First-principles data

Cs2GaAlTi2O8 (space group P21) was studied in DFT-HSE06, where its calculated least direct gap equals 6.11 eV and its calculated band gap with spin-orbit coupling equals 6.08 eV.
Within r²SCAN+rVV10, Bi2CuHf4S11Cl (space group P21/m) is found to have a calculated least direct gap of 0.61 eV.
Within DFT-r2SCAN, SrReO4 (space group P21/c) is found to have a calculated least direct gap of 1.06 eV.
Within DFT-HSE06, B5Se2S3 (space group R-3m) is found to have a calculated least direct gap of 3.60 eV.
Within DFT-HSE06, AlBiO8Sn2 (space group Immm, orthorhombic) is found to have a calculated least direct gap of 1.65 eV.
Al2Ca3P4 (space group C2/c, monoclinic) was studied in DFT-HSE06, where its calculated least direct gap equals 1.92 eV.
Within DFT-HSE06, Cd31CmPTe23S8 (space group Cm) is found to have a calculated least direct gap of 1.50 eV.
Within DFT-HSE06, CdTi5Nb6O26 (space group P2/m) is found to have a calculated least direct gap of 3.56 eV.
Within DFT-r2SCAN, O19Sr4Ta6 (space group I23, cubic) is found to have a calculated least direct gap of 2.92 eV.
NbO28Pa3Si3ThV4 (space group P1, triclinic) was studied in DFT-HSE06, where its calculated least direct gap equals 4.21 eV.
Within DFT-HSE06, AlCuMg2Te4 (space group Pc, monoclinic) is found to have a calculated least direct gap of 2.59 eV.
Within DFT-HSE06, BiSe2 (space group C2/m, monoclinic) is found to have a calculated least direct gap of 1.31 eV.
Within DFT-HSE06, Br7CuHg3 (space group R-3, rhombohedral) is found to have a calculated least direct gap of 1.93 eV and a calculated band gap with spin-orbit coupling of 1.77 eV.
FO8PW2 (space group C2, monoclinic) was studied in HSE06+D3, where its calculated least direct gap equals 2.83 eV, its calculated band gap with spin-orbit coupling equals 2.81 eV, its density equals 5.43 g/cm³ and its energy above competing phases equals 15 meV/atom.
Within DFT-HSE06, KBiO2 (space group C2/c) is found to have a calculated least direct gap of 2.72 eV.
Within r²SCANh, B3LiN (space group P-3m1, trigonal) is found to have a calculated least direct gap of 3.60 eV, a density of 2.26 g/cm³ and an energy above competing phases of 267 meV/atom.